IrAlO₄ in Cmmm, #65, (100) surface plane, film thickness 9.3 Å / LDA / density of states within about 0.2 eV of the Fermi level: 0.483 states/eV per atom
TaRh₂ in Cmcm, #63, (001) surface plane, film thickness 5.8 Å / LDA / density of states within about 0.2 eV of the Fermi level: 0.887 states/eV per atom
Sc6PdSi2 in P-62m / r²SCAN / density of states within about 0.2 eV of the Fermi level: 1.430 states/eV per atom
YbAu₃ in Pmmn, #59, (100) surface plane, film thickness 7.4 Å / BEEF-vdW (remark: doubtful) / density of states within about 0.2 eV of the Fermi level: 0.341 states/eV per atom